Computed values

According to DFT-HSE06, the $\mathrm{Mg_{Si}}$ defect in zinc-blende CSi (in the q = -2 charge state) has a magnesium–carbon distance for the 4 closest carbon neighbors of 2.06 angstrom and a stretching force constant between magnesium and each of its 4 nearest carbon atoms of 7.8 eV/Å².
According to DFT-PBEsol, the $\mathrm{Mg_{C}}$ defect in cubic diamond (C) (+1 charge state with 3 unpaired e⁻) (remark: from a small supercell, whose images affect the defect strongly) has a magnesium–carbon distance for the 4 closest carbon neighbors of 1.86 angstrom and a stretching force constant between magnesium and each of its 4 nearest carbon atoms of 20.3 eV/Å².